Calculated properties

The point defect Fᵢ in tetragonal BiF₅ (space group I4/m, no. 87) was studied in r2SCAN+rVV10 with HSE06 band edges, where its transition level above valence band (0/-1) equals 2.35 eV and its transition level below conduction band (0/-1) equals 1.76 eV.

The point defect F(O) in rhombohedral Ag₃BO₃ (space group R3̄c, no. 167) (in equilibrium with the phases into which the crystal would decompose) was studied in r2SCAN with HSE06 band edges, where its formation energy with Fermi level at valence band top (charge +1) equals 0.27 eV and its formation energy with Fermi level at valence band top (charge -1) equals 4.14 eV.

Within r2SCAN+rVV10, a (100) slab of cubic Cs₂NaYCl₆ (space group Fm3̄m, no. 225) (terminated by a half-occupied layer of Cs₂Cl₂, with NaYCl₄ beneath, from the bulk band edges) is found to have an electron affinity of 0.87 eV.

Within r2SCAN with HSE06 band edges, the point defect N(O) in KTP-type KSnO(PO₄) (site 4a at 0.01 0.49 0.42) is found to have a unpaired electrons (charge +2) of 1, a unpaired electrons (charge +1) of 0.00, a unpaired electrons (charge 0) of 1 and a unpaired electrons (charge -1) of 0.00.

Within HSE06, the V(In)-Al(Ga) associate in monoclinic InGaZnO₄ (space group P2/m, no. 10) (an ordered alloy) (remark: Al_Ga–v_In(-2) can rearrange into a lower defect; Al_Ga–v_In can rearrange into a lower defect) is found to have a binding energy (positive if they attract) (Al_Ga(0) + v_In(-2) → Al_Ga–v_In(-2)) of 0.02 eV.

Within r2SCAN, a (001) slab of tetragonal SrPt₂Sb₂ (space group P4/nmm, no. 129) (Sr-terminated, with Sb beneath) is found to have a work function of 2.07 eV.

Within r2SCAN, the (101) surface of SrPt2Al2 (space group I4/mmm) (ending in Sr over Al and, on the other side, ending in Al over Pt) is found to have a mean surface energy of 1.27 J/m² and a mean tensile surface stress averaged over directions of 1.0 N/m.

Within r2SCAN, a neutral Cu vacancy in HoCuSb2 (space group P4/nmm) (Cu-rich) is found to have a unrelaxed formation energy of 0.28 eV and a change of net moment without 4f moments of 0.0 μB.

A (001) slab of tetragonal Zr₄CoP (space group P4/mcc, no. 124) (terminated by a half-occupied layer of CoP, with 4 Zr beneath) was studied in r2SCAN, where its outer atoms move out from slab middle (Co) equals -0.17 Å and its outer atoms move out from slab middle (P) equals -0.34 Å.

Within r2SCAN+rVV10 with HSE06 band edges, the point defect S(Sb) in monoclinic Ca₂Sb₂S₅ (space group P2₁/c, no. 14) (site 4e at 0.38 0.66 0.95, in the growth that favours it most) is found to have a formation energy with Fermi level at valence band top (charge +1) of 0.62 eV, a formation energy with Fermi level at valence band top (charge 0) of 1.26 eV and a formation energy with Fermi level at valence band top (charge -1) of 2.20 eV.

Znᵢ migration in orthorhombic Si₂N₂O (space group Cmc2₁, no. 36) (orthorhombic, +2 charge state) was studied in r2SCAN, where its migration barrier (along [0 0 1]) equals 0.64 eV.

Within HSE06, a (110) slab of tetragonal SrAg₂V₄O₁₂ (space group P4/nbm, no. 125) (terminated by a half-occupied layer of SrAg, with 2 O beneath, from the bulk band edges) is found to have an electron affinity of 2.68 eV.

A (110) slab of cubic BaPtP (space group P2₁3, no. 198) (Ba-terminated, with BaPtP beneath) was studied in r2SCAN, where its surface energy equals 0.70 J/m².

The point defect N(O) in K-phase YSiO₂N (space group C2/c, no. 15) (site 8f at 0.16 0.48 0.7) was studied in r2SCAN with HSE06 band edges (remark: By its imaginary polar vibration the perfect crystal would distort at 0 K, and these numbers are for the undistorted form), where its transition level above valence band (+1/0) equals 1.14 eV, its transition level below conduction band (+1/0) equals 4.63 eV, its transition level above valence band (0/-1) equals 1.45 eV and its transition level below conduction band (0/-1) equals 4.32 eV.

The point defect Zr(Y) in cubic YAlF₆ (space group Fm3̄m, no. 225) was studied in r2SCAN with HSE06 band edges, where its unpaired electrons (charge +1) equals 0.00, its unpaired electrons (charge 0) equals 1 and its unpaired electrons (charge -1) equals 2.

The point defect Zr(Tm) in rhombohedral RbTmO₂ (space group R3̄m, no. 166) was studied in r2SCAN with HSE06 band edges (remark: further charges may be stable), where its zero phonon line (hole capture at charge 0) equals 4.51 eV, its relaxation energy (hole capture at charge 0) equals 0.99 eV, its mean phonon energy (hole capture at charge 0) equals 60 meV, its lower bound on the Huang Rhys factor (hole capture at charge 0) equals 16.6, its classical barrier to nonradiative capture (hole capture at charge 0) equals 3.12 eV and its emission peak if radiative (hole capture at charge 0) equals 3.52 eV.